First-principles data

Hf6Co5Ru (space group Immm)
functional: r2SCAN meta-GGA
ruthenium electric field gradient (V_zz): -0.91 ×10²¹ V/m²
EFG asymmetry parameter η at the Ru site: 0.64
unsigned quadrupole coupling constant (QCC) of Ru: 10.1 MHz
frequency of the uppermost Ru NQR line: 2.85 MHz

RaHf(PO4)2 (space group C2/m)
functional: r2SCAN meta-GGA
radium electric field gradient (V_zz): -12.5 ×10²¹ V/m²
EFG asymmetry parameter η at the Ra site: 0.07
hafnium electric field gradient (V_zz): -13.4 ×10²¹ V/m²
EFG asymmetry parameter η at the Hf site: 0.36
unsigned quadrupole coupling constant (QCC) of Hf: 1088 MHz
frequency of the uppermost Hf NQR line: 230 MHz

TaMoZn4 (space group F-43m)
functional: r2SCAN meta-GGA
tantalum electric field gradient (V_zz): 0.00 ×10²¹ V/m²
molybdenum electric field gradient (V_zz): 0.00 ×10²¹ V/m²
zinc electric field gradient (V_zz): 2.94 ×10²¹ V/m²
EFG asymmetry parameter η at the Zn site: 0.00
unsigned quadrupole coupling constant (QCC) of Zn: 8.67 MHz
frequency of the uppermost Zn NQR line: 2.60 MHz

Ba2AgAl (space group P2_1/m)
functional: r2SCAN meta-GGA
silver electric field gradient (V_zz): -16.2 ×10²¹ V/m²
EFG asymmetry parameter η at the Ag site: 0.10
aluminum electric field gradient (V_zz): -1.10 ×10²¹ V/m²
EFG asymmetry parameter η at the Al site: 1
unsigned quadrupole coupling constant (QCC) of Al: 3.89 MHz
frequency of the uppermost Al NQR line: 1.03 MHz